[r2SCAN+rVV10//rev-vdW-DF2] elementary step Al(CH2CHCH2)(N(CH3)2)* → Al(CH2CHCH2)* + N(CH3)2* over the Al/Co-terminated CoAl(110) slab (remark: the same calculation in rev-vdW-DF2 missed its lab check; the slab's lower magnetic state isn't used): activation barrier from the adsorbed reactant = 0.94 eV
[LAK on r2SCAN geometries] In-Ga-Zn oxide (amorphous, 1:3:6 metal atomic ratio), O atom (bonded to 1 In, 1 Ga and 2 Zn at 1.87 to 2.47 Å), undefected host, quenched structure no. 1 (remark: such values missed their lab check; a learned potential made the glass; the sign means little, as η is near 1): quadrupole coupling C_Q of ¹⁷O = 2.92 MHz
[r2SCAN+rVV10] wurtzite GaN alloyed with Be and Ti at 4.17% and 4.17% of the cation sites, respectively, stress-free, Ga44Be2Ti2N48 SQS supercell, one configuration, monodomain (remark: this method missed its lab check): piezoelectric constant d33 = 2.7 pm/V, piezoelectric constant d31 = -1.3 pm/V, piezoelectric constant d15 = -2.8 pm/V, piezoelectric constant d33,f of a clamped film (along c) = 1.98 pm/V
[DFT-r2SCAN] diamond cubic Si [Fd-3m], interstitial Ge, net spin 1 μB at charge +1 and 0 μB at charge 0, in a metastable form at charge 0 (remark: one charge is never the lowest (negative U); one vibration describes it poorly; from an extrapolated curve; such barriers missed their lab check, and real ones can be far lower): classical capture barrier from the configuration-coordinate curves (electron capture at charge +1) = 0.00 eV, classical capture barrier from the configuration-coordinate curves (hole capture at charge 0) = 0.02 eV
[optB88-vdW//rev-vdW-DF2] decomposition of adsorbed SiClN(C(CH3)(NCH(CH3)2))(CH(CH3)2) to adsorbed N,N'-diisopropylacetamidinate and adsorbed SiCl on the silicon-terminated (111) surface of CoSi2, iPr-amd: N,N'-diisopropylacetamidinate (remark: not checked against measurements): reaction energy (each species adsorbed separately) = 0.30 eV
[transition-state theory on r2SCAN+rVV10] bare W(110), reaction Hf(OtBu)4 → Hf(OtBu)3* + OtBu* (Hf(OtBu)4 = tetrakis(tert-butoxo)hafnium) at a full inhibitor layer of trimethoxy(propyl)silane (bound by Si(nPr)(OMe)3 → SiC5H13O2* + CH2O* + ½ H2; 2.0 per nm²), 1.48 nm² cell, gas at 10 Pa (remark: not checked against measurements; from a constrained structure, not a true saddle; the inhibitors move aside, over an unknown barrier; with estimated vibrations): log10 of the prefactor of the reaction from the adsorbed state in s⁻¹ (250 °C) = 9.8, log10 of the rate constant of the reaction from the adsorbed state in s⁻¹ (250 °C) = -32.9
[r2SCAN+rVV10//rev-vdW-DF2] adsorbed Ta(NH2)Br5 on ε-TaN(10-11) (N termination) (remark: the same calculation in rev-vdW-DF2 missed its lab check; some starts fell apart, so it may be short-lived): formation energy (against Ta(s), HBr(g), NH3(g) and H2(g)) = -8.77 eV
[rev-vdW-DF2 with HSE06 band edges] anatase (titanium(IV) oxide), interstitial N atom (N_i), atoms exchanged with reservoirs of the pure elements (remark: a lower state may be missing; not checked against measurements): formation energy with Fermi level in mid gap = 2.55 eV, most stable charge with Fermi level in mid gap = 3 e
[r2SCAN ΔSCF] a-In-Zn-O (cation ratio In:Zn = 1:3), Zn atom (neighbours O at 1.96, 1.99 and 2.01 Å; H at 1.78 Å; nearest metal Zn at 2.80 Å; 1.78 Å from the defect) at an O vacancy holding one H (charge +1; as H on metal; the missing O was bonded to 1 In and 3 Zn; nearest metals In at 1.9 Å, Zn at 2.0 Å, Zn at 2.0 Å, Zn at 2.3 Å and Zn at 3.4 Å) (remark: not checked against measurements; a learned potential made the glass; includes a lasting rearrangement of the glass; without the cell's charged background, about 0.2 eV higher per unit of positive charge): core-level Zn 2p binding-energy shift (relative to its element's mean in the defect-free film) = 0.41 eV
[DFT-r2SCAN] amorphous Ga-Zn oxide (Ga:Zn = 5:1), Ga atom (bonded to 5 O; 2.79 Å from the defect) at interstitial H (charge +1; as a hydroxyl; nearest metals Ga at 2.4 Å, Ga at 2.6 Å, Ga at 2.6 Å, Ga at 2.8 Å and Ga at 3.4 Å) (remark: such values missed their lab check; a learned potential made the glass; includes a lasting rearrangement of the glass): quadrupole coupling C_Q of ⁷¹Ga = 17.3 MHz, field-gradient asymmetry η = 0.10
[B3LYP-D4/C-PCM] intermediate in the aqueous cleavage of the Si-C bond of Si(OH)3-CH2Cl (a cluster model of a low-k film, as made or after a plasma) by F⁻, 3 further explicit waters, etchant at 1 mol/L, associative path; at this point: adduct: Si-C distance (bond to the leaving group) = 1.911 Å, Si-F distance (new bond) = 1.787 Å, angle between the new bond and the bond to the leaving group = 85 degrees
[DFT-r2SCAN] hafnium(IV) carbide (HfC) [Fm-3m], slip by 1/2[1-10] on (110) (remark: not checked against measurements): unstable stacking fault energy (relaxed only along the normal) = 2322 mJ/m², fraction of the slip at the energy's maximum (relaxed only along the normal) = 0.5, greatest restoring stress (relaxed only along the normal) = 23.58 GPa
[r2SCAN+rVV10] substrate-free HfO2 film 8 cation layers thick, cut parallel to the (100) plane of the tetragonal P42/nmc crystal, indices referred to a 3.6 × 3.6 × 5.2 Å cell, 1 × (2 N substituting for 3 O) per 37 Å² surface cell on each side (remark: not checked against measurements; it may have no barrier to the lower form; only metastable): surface stress along the cell's 5.16 Å edge (positive if tensile) = -2.27 N/m, surface stress perpendicular to the cell's 5.16 Å edge (positive if tensile) = 4.37 N/m, magnitude of the shear surface stress along the cell's 5.16 Å edge = 0.07 N/m
[DFT-r2SCAN] tin(IV) oxide (SnO2) [P42/mnm], slip by [100] on (001), slip between atomic layers separated by 1.60 Å (remark: not checked against measurements): unstable stacking fault energy (relaxed only along the normal) = 4561 mJ/m², fraction of the slip at the energy's maximum (relaxed only along the normal) = 0.5, greatest restoring stress (relaxed only along the normal) = 32.09 GPa
[r2SCAN + Boltzmann transport with a constant mean free path] Li2AuGe [F-43m], r2SCAN lattice parameters and atomic positions (remark: this method missed its lab check): apparent carrier density from the size of the mean Hall coefficient at 295 K = 3.12 ×10²² cm⁻³, Hall mobility at 295 K per nm of mean free path = 1.82 cm²/(V s)
[r2SCAN ΔSCF] amorphous In-Ga-Zn oxide (In:Ga:Zn = 1:1:2), O atom (neighbours Zn at 1.99 Å (which has 4 O), In at 2.09 Å (6 O), In at 2.10 Å (6 O), Zn at 2.11 Å (3 O); 2.53 Å from the defect) at interstitial H (charge -1; as H on metal; nearest metals Zn at 1.6 Å, Zn at 1.9 Å, Zn at 2.6 Å, Ga at 2.8 Å and Zn at 3.2 Å) (remark: not checked against measurements; a learned potential made the glass; usually not the lowest form at this charge; without the cell's charged background, about 0.2 eV higher per unit of positive charge): core-level O 1s binding-energy shift (relative to its element's mean in the defect-free film) = -0.23 eV
[LAK on r2SCAN geometries] In-Ga-Zn oxide (amorphous, 2:3:1 metal atomic ratio), O atom (neighbours Ga at 1.84 Å (which has 4 O), Ga at 1.90 Å (5 O), Ga at 2.16 Å (4 O), Ga at 2.25 Å (5 O); 2.34 Å from the defect) at an O vacancy (charge +1; the missing O was bonded to 1 In, 2 Ga and 1 Zn; nearest metals Ga at 1.8 Å, Ga at 2.3 Å, In at 2.3 Å, Zn at 2.8 Å and Ga at 3.4 Å) (remark: a learned potential made the glass; this form is never the stable one in HSE06): net s spin on the atom (in its PAW sphere) = 0.006 electrons, net p spin on the atom (in its PAW sphere) = 0.048 electrons
[BEEF-vdW on rev-vdW-DF2 geometries] clean Cu2O(111) surface, ordered monolayer of the alcohol C10H5F17O (R-OH → RO* + H*, R = 1H,1H,2H,2H-perfluorodecyl, H* on a surface anion), molecules packed at 3.23 per nm², 1 to a cell (remark: this kind of calculation missed its lab check; such changes were mostly too negative; a non-stoichiometric surface may be more stable; protons moved, so the layer isn't quite the equation's product; includes a rearrangement of the surface): change in work function on coating (the step in the vacuum level, with no band bending) = -0.47 eV
[LAK on r2SCAN geometries] a-In-Ga-O (cation ratio In:Ga = 2:1), O atom (bonded to 1 In and 3 Ga; 2.69 Å from the defect) at interstitial H (charge +1; as a hydroxyl; nearest metals Ga at 2.5 Å, Ga at 2.6 Å, In at 2.7 Å, In at 2.8 Å and In at 2.9 Å) (remark: such values missed their lab check; a learned potential made the glass): quadrupole coupling C_Q of ¹⁷O = -2.46 MHz
[transition-state theory on r2SCAN+rVV10] bare C54-TiSi2(001), tetrakis(dimethylamido)hafnium adsorbed on a full inhibitor layer of acetylacetone (enol) (bound by Hacac → C5H7O2* + H*; 2.6 per nm²), 1.57 nm² cell, gas at 10 Pa (remark: not checked against measurements; the slab has a lower form; with estimated vibrations): log10 of the equilibrium fractional coverage by the intact molecule, ignoring reactions (250 °C) = -9.1
[r2SCAN ΔSCF on r2SCAN+rVV10 geometries] clean AlN(10-10), C atom (bonded to 3 H and C) of intact adsorbed acetic acid, adsorption density 1.08 nm⁻² (remark: not checked against measurements; at best metastable, as a reacted form is lower): core-level C 1s binding-energy shift (relative to C bonded to 3 H and C in gaseous AcOH) = -2.70 eV, initial-state part of the C 1s shift (relative to C bonded to 3 H and C in gaseous AcOH) = -1.10 eV, final-state (screening) part of the C 1s shift (relative to C bonded to 3 H and C in gaseous AcOH) = -1.60 eV
[CCSD(T)//PBE0-D3(BJ)] the gas-phase reaction ZnH(NiPr2) → ZnH + NiPr2 (remark: not checked against measurements): bond dissociation enthalpy at 298 K = 331.4 kJ/mol
[r2SCAN with HSE06 band edges + a hydrogenic model with r2SCAN's band mass] zinc-blende Ge0.5Si0.5 [F-43m], Al on the Ge site (Al_Ge), growth conditions chosen to minimise the dopant's formation energy, chemical potentials of 0 eV (Al) and 0 eV (Ge) referenced to the elements (remark: not checked against measurements): formation energy with Fermi level at valence band top (charge 0) = 1.02 eV
[harmonic transition-state theory on r2SCAN+rVV10//rev-vdW-DF2] CH3C(O)CC(CH3)O* → CH3CCC(CH3)O* + O* on Al/Ni-terminated NiAl(110) (remark: the same calculation in rev-vdW-DF2 missed its lab check on barriers): log10 of the forward rate constant in s⁻¹ (200 °C) = 6.2, log10 of the forward rate constant in s⁻¹ (300 °C) = 7.3, log10 of the forward rate constant in s⁻¹ (400 °C) = 8.1, log10 of the backward rate constant in s⁻¹ (300 °C, per site at unit coverages) = 3.4